Calculated properties

With MACE-MPA-0 (machine-learned potential), we obtain for orthorhombic Al3As2Sb [Imm2] a formation energy of -0.4 eV/atom.
Calculations on rhombohedral Ga5P2As3 [R3m] ((0001) biaxial strain, ε = -4.5%) with DFT-PBE yield a volume of 21 Å³/atom.
Calculations on tetragonal InScN2 [P-4m2] with SCAN yield a hole mass (harmonic mean over directions) of 1.112 m_e.
Calculations on RuCoAl2 [P4/mmm] with revPBE yield an elastic constant C13 of 125.8 GPa, an elastic constant C33 of 303.5 GPa, an elastic constant C44 of 124.1 GPa, a Poisson's ratio (Hill average) of 0.251, a longitudinal speed of sound in a polycrystal of 6.829 km/s and a transverse speed of sound in a polycrystal of 3.936 km/s.
Calculations on tetragonal VLi2Se2 [P-4m2] with SevenNet-l3i5 (machine-learned potential) yield a bulk modulus of 31 GPa.
Calculations on trigonal Zn8CdMgO10 [P3m1] with DFT-PBEsol (remark: doubtful: the gap is so narrow that the bands may be inverted) yield an electron effective mass of 0.15 m_e.
With rSCAN, we obtain for orthorhombic Ni2GeSi [Pmn21] ((010) biaxial strain, ε = +2%) a density of states within about 0.2 eV of the Fermi level of 0.312 states/eV per atom.
Calculations on rhombohedral In2SeS [R3m] with PBE+D3(BJ) yield a lattice constant a of 3.946 Å, a lattice constant c of 24.41 Å, a density of 5.155 g/cm³ and a mean distance to the nearest neighbour of 2.592 Å.
With GFN1-xTB (tight binding), we obtain for Al3P2As [P3m1] (+2.25% biaxial strain in the (10-10) plane) a lowest optical phonon at the zone centre (negative if imaginary) of 61.88 cm⁻¹.
With DFT-PBE, we obtain for monoclinic Ge3Si3N8 [C2] ((010) biaxial strain, ε = +2.4%) (remark: doubtful) a hole mass (harmonic mean over directions) of 1.473 m_e.
Calculations on monoclinic PtHfS4 [P2/m] (-4.5% uniaxial deformation along [001], cell otherwise fixed) with DFT (LDA) yield a hole mass (harmonic mean over directions) of 0.461 m_e, an energy relative to the unstrained cell of 14.63 meV/atom and a uniaxial stress, positive in tension of -5.528 GPa.
Calculations on HfZrGe2O8 [Pm] with DFT-PBE yield a hole mass (harmonic mean over directions) of 2.886 m_e.
With TPSS, we obtain for ScTaO4 [Pc] (at 12 GPa) (remark: doubtful) a hole mass (harmonic mean over directions) of 1.366 m_e.
Calculations on hexagonal Ba3N [P63/mcm] (-0.5% strain applied along the [0001] axis) with PBE+D3 yield a density of states within about 0.2 eV of the Fermi level of 0.709 states/eV per atom, an energy relative to the unstrained cell of 0.144 meV/atom and a uniaxial stress, positive in tension of -0.257 GPa.
With SevenNet-0+D3(BJ) (machine-learned potential), we obtain for rhombohedral GeSi5N8 [R-3m] ((0001) biaxial strain, ε = +0.8%) a volume of 9 Å³/atom.
Calculations on rhombohedral AlIn4P3Sb2 [R3m] with DFT-PBEsol yield a density of 4.915 g/cm³, a mean distance to the nearest neighbour of 2.577 Å, a lattice constant a of 4.268 Å, a lattice constant c of 52.86 Å and a mean distance from the Al site to its 4 nearest neighbours of 2.565 Å.